Calculated properties

Calculations on an O atom (bonded to 2 Ga and 2 Zn; 3.44 Å from the defect) at an O vacancy (charge +2; the missing O was bonded to 2 In and 2 Zn; nearest metals Zn at 1.9 Å, Zn at 2.3 Å, In at 2.3 Å, In at 3.0 Å and Zn at 3.3 Å) in amorphous InGaZnO4 with a low mass density of 4.75 g cm⁻³ with r2SCAN (remark: not checked against measurements; a learned potential made the glass; the structure isn't a minimum in HSE06; includes a lasting rearrangement of the glass; without the cell's charged background, about 0.2 eV higher per unit of positive charge; with the core hole its sign may differ) yield an initial-state O 1s binding-energy shift (relative to its element's mean in the defect-free film) of 0.41 eV and an initial-state O 1s binding-energy shift (relative to the same atom without the defect) of -0.30 eV.
Calculations on an O atom (bonded to 1 Ga and 2 Zn; 3.79 Å from the defect) at an O vacancy holding two H (charge 0; as two H on metals; the missing O was bonded to 4 Zn; nearest metals Zn at 1.7 Å, Zn at 1.8 Å, Zn at 2.8 Å, Zn at 2.9 Å and Zn at 3.7 Å) in amorphous Ga-Zn-O with Ga:Zn = 1:5 with r2SCAN (remark: not checked against measurements; a learned potential made the glass; with the core hole its sign may differ) yield an initial-state O 1s binding-energy shift (relative to its element's mean in the defect-free film) of -0.13 eV and an initial-state O 1s binding-energy shift (relative to the same atom without the defect) of 0.23 eV.